* CaNb6O18Y6 in R-3: HSE06 hybrid DFT theoretical VBM–CBM gap 2.24 eV
* Ge2IrNi in Pmc21: r2SCAN meta-GGA theoretical VBM–CBM gap 0.00 eV
* Hf3Pt3Sb4 in I-43d: HSE06 hybrid DFT theoretical VBM–CBM gap 1.16 eV
* CsPb in I41/acd: HSE06 hybrid DFT theoretical VBM–CBM gap 0.76 eV
* Au2CaF12 in P-4m2: HSE06 hybrid DFT theoretical VBM–CBM gap 3.79 eV
* BaSi4Sr in Pnma: HSE06 hybrid DFT theoretical VBM–CBM gap 1.19 eV
* AgGaCl4 in P-42c: HSE06 hybrid DFT theoretical VBM–CBM gap 4.71 eV
* CF35OP7S in P3m1: DD-r2SCANH theoretical VBM–CBM gap 10.04 eV
* AcCsTe2 in Fd-3m: HSE06 hybrid DFT theoretical VBM–CBM gap 2.33 eV
* K2OS4Zn2Zr in C2/m: r2SCAN meta-GGA theoretical VBM–CBM gap 1.55 eV
* Ag8BaS5 in P21/m: HSE06 hybrid DFT theoretical VBM–CBM gap 1.32 eV
* Cs11La13N2S20Se3 in P1: r2SCAN meta-GGA theoretical VBM–CBM gap 1.59 eV
* GeMg63N48Zn8 in P3: r2SCAN meta-GGA theoretical VBM–CBM gap 0.40 eV
* VMoO5 (vanadyl molybdate) in Pnma: r2SCANh theoretical VBM–CBM gap 1.61 eV [experimental value: VMoO5 (P4/n): optical gap = 0.9 eV (direct allowed plot, lower of two edges, photoacoustic spectroscopy)]
* O8TeZr3 in P-1: r2SCAN meta-GGA theoretical VBM–CBM gap 2.77 eV
* β-Mg3As2 in P-3m1: HSE06 hybrid DFT theoretical VBM–CBM gap 1.53 eV [experimental value: Mg3As2 (cubic, Ia-3): band gap = 2.6 eV]
* B2InKN2 in P63/mmc: r2SCAN meta-GGA theoretical VBM–CBM gap 0.00 eV
* BCdCu11Hg6Sn5Te24 in P1: HSEsol theoretical VBM–CBM gap 0.51 eV
* Be2MgTe4Zn in P21: HSE06 hybrid DFT theoretical VBM–CBM gap 2.80 eV
* BaHfZrOs3PtAl2 in Pmmn: r2SCAN meta-GGA theoretical VBM–CBM gap 0.00 eV
* C5GeSi4 in I-4: DD-r2SCANH with spin-orbit coupling theoretical VBM–CBM gap 2.65 eV
* Cu2O15Si7 in P21: HSEsol theoretical VBM–CBM gap 3.36 eV
* CuP3 in I-42d: r2SCAN meta-GGA theoretical VBM–CBM gap 0.48 eV
* Ba2GeO6Ti in Pm-3m: r2SCAN+rVV10 theoretical VBM–CBM gap 2.48 eV